Simulation summary

HSE06 on r2SCAN geometries predicts that an O atom (bonded to 2 In and 1 Ga; 2.93 Å from the defect) at an O vacancy (charge 0; the missing O was bonded to 1 In and 3 Ga; nearest metals Ga at 1.8 Å, Ga at 2.3 Å, Ga at 2.3 Å, In at 2.4 Å and Ga at 3.6 Å) in am-InGaZnO4 (remark: such values missed their lab check; a learned potential made the glass; it may ionize in a larger cell) has a C_Q(¹⁷O) of 6.09 MHz.